DFT results

compound, system, functional, remark, result
bare Ta(110), "F atom (in F4W; bonded to W, and to Ta of the surface; one of 3 alike) of reacted WF6 (split into F4W (on Ta) and 2 × F (on Ta)), coverage 0.81 per nm²", r2SCAN ΔSCF on r2SCAN+rVV10 geometries, not checked against measurements; other products may be lower, "F 1s binding energy shift relative to F bonded to W in gas-phase WF₆ (work function of the adsorbate-free surface added) -3.21 eV; F 1s BE shift, initial-state part (adsorbate-free surface WF added, reference: F bonded to W in gas-phase WF₆) -0.36 eV; F 1s BE shift due to final-state effects, referenced to F bound to W in WF₆ vapor (WF of the adsorbate-free surface added to the BE) -2.85 eV"
pristine Mo(110), "F atom (in C4F4; bonded to C, and to Mo of the surface; one of 2 alike) of reacted hexafluorobutadiene (split into C4F4 (on Mo) and 2 × F (on Mo)), coverage 0.89 per nm²", r2SCAN ΔSCF on r2SCAN+rVV10 geometries, not checked against measurements; other products may be lower, "EB(F 1s) plus adsorbate-free surface work function, minus EB of F bonded to C in gaseous C₄F₆ (F–C 1.31 Å) -4.90 eV; initial-state part of the F 1s shift (relative to F bonded to C in gaseous C4F6, F-C 1.31 Å, after adding the adsorbate-free surface's work function) -1.23 eV; final-state (screening) part of the F 1s shift (relative to F bonded to C in gaseous C4F6, F-C 1.31 Å, after adding the adsorbate-free surface's work function) -3.67 eV"
"bare θ-TaN(0001), ending in Ta", "F atom (bonded to 3 Ta of the surface; one of 2 alike) of reacted MoF6 (split into F4Mo (on Ta) and 2 × F (on Ta)), coverage 1.12 per nm²", PBEsol ΔSCF on r2SCAN+rVV10 geometries, "not checked against measurements; the surface is metastable, as it has a lower form; other products may be lower", F 1s binding energy shift relative to F bonded to Mo in gas-phase MoF₆ (work function of the adsorbate-free surface added) -2.03 eV
"HfO₂(001) (monoclinic, fluorinated, bridging F: 7.6 nm⁻²)", "F atom (bonded to C; F-C 1.31 Å; one of 2 alike) of intact adsorbed hexafluoroacetylacetone (enol), coverage 0.95 per nm²", HSE06 ΔSCF on r2SCAN+rVV10 geometries, "not checked against measurements; one of several forms of this termination; the surface is metastable, as it has a lower form; at best metastable, as a reacted form is lower", "F 1s binding energy shift with respect to F bonded to C in Hhfac vapor, average of 3 like atoms -0.25 eV"
hydroxylated α-Al₂O₃(0001) termination with 15.3 μ-OH/nm², "F atom (in F4P; bonded to P; F-P 1.55 Å; one of 2 alike) of reacted PF5 (split into F4HOP (with OH from the slab, with no bond to the surface) and F (on Al)), coverage 0.73 per nm²", HSE06 ΔSCF on r2SCAN+rVV10 geometries, not checked against measurements; other products may be lower, "F 1s CLS relative to gas-phase PF₅ (F bonded to P, averaged over 5 atoms) -2.15 eV"
"hydroxylated monoclinic ZrO2(-111), with 4.5 bridging OH per nm²", "F atom (bonded to Cl; accepting an H bond from O) of intact adsorbed ClF3, coverage 0.75 per nm²", r2SCAN ΔSCF on r2SCAN+rVV10 geometries, "not checked against measurements; at best metastable, as a reacted form is lower; less sure, as electrons probably drifted into a level that the hole pulls down", "F 1s core-electron binding energy shift (ΔCEBE) from F attached to Cl by a bond of 1.71 Å in gaseous ClF₃ -2.47 eV; final-state (screening) part of the F 1s shift (relative to F bonded to Cl in gaseous ClF3, 1.71 Å from its heavy neighbour) -2.36 eV"
GaN(0001) surface with 3/4 of the topmost Ga atoms terminated by OH and the remaining 1/4 by H₂O, "F atom (in C5HF6O2, which has no bond to the surface; bonded to C; one of 6 alike) of reacted hexafluoroacetylacetone (enol) (split into C5HF6O2 (with no bond to the surface) and H (on O)), coverage 0.95 per nm²", PBEsol ΔSCF on r2SCAN+rVV10 geometries, "not checked against measurements; the slab has an unscreened polarization field; the surface is metastable, as it has a lower form; other products may be lower", "F 1s binding energy shift with respect to F bonded to C in Hhfac vapor, average of 6 like atoms -1.61 eV"
"clean NiSi(010) (Pnma setting, b the shortest axis)", "F atom (bonded to S; one of 3 alike) of intact adsorbed SF4, coverage 0.89 per nm²", RPBE ΔSCF on r2SCAN+rVV10 geometries, "not checked against measurements; the thin slab distorts; the surface is metastable, as it has a lower form; at best metastable, as a reacted form is lower", "ΔEB(F 1s) + Φ(adsorbate-free surface), relative to the average over 3 F bonded to S in gaseous SF₄ -4.53 eV"
clean (101̄0)-oriented AlN surface, "F atom (bonded to B) of intact adsorbed BF3, coverage 1.08 per nm²", PBEsol ΔSCF on r2SCAN+rVV10 geometries, "not checked against measurements; at best metastable, as a reacted form is lower; a bond of the surface opens", F 1s core-electron binding energy shift (ΔCEBE) relative to F bound to B in an isolated BF₃ molecule -3.69 eV
clean (100)-oriented MgO surface, "F atom (in C4F5; bonded to C; F-C 1.37 Å) of reacted hexafluorobutadiene (split into C4F5 (on Mg and O) and F (on Mg)), coverage 0.71 per nm²", PBEsol ΔSCF on r2SCAN+rVV10 geometries, not checked against measurements; other products may be lower, "core-level F 1s binding-energy shift relative to F bonded to C in gaseous C₄F₆, F-C 1.31 Å -3.55 eV"
"ZnO(101̄0) (wurtzite), fluorinated, 11.9 F per square nanometre", "F atom (in F5Mo; bonded to Mo, and to Zn of the surface; F-Mo 2.09 Å, F-surface Zn 1.91 Å) of reacted MoF6 (split into F5MoO (with O from the slab, on Zn) and F (on Zn)), coverage 0.75 per nm²", HSE06 ΔSCF on r2SCAN+rVV10 geometries, "not checked against measurements; the surface is metastable, as it has a lower form; other products may be lower", F 1s core-electron binding energy shift (ΔCEBE) relative to F bound to Mo in an isolated MoF₆ molecule -1.70 eV